DFT results

| crystal | space group | system | theory | electron work function [eV] |
|---|---|---|---|---|
| Mg4Hg2CdGa | I4/mcm | (301) surface | DFT-r2SCAN | 3.97 |
| (10-12)-oriented trigonal LuScTe2 surface | P-3m1 | - | r2SCAN+rVV10 | 3.05 |
| (11-4)-oriented monoclinic Ta8MoGa2Sn surface | C2/c | - | DFT-r2SCAN | 4.05 |
| hexagonal Sb2Te | P-3m1 | (01-11) surface | r2SCAN+rVV10 | 4.28 |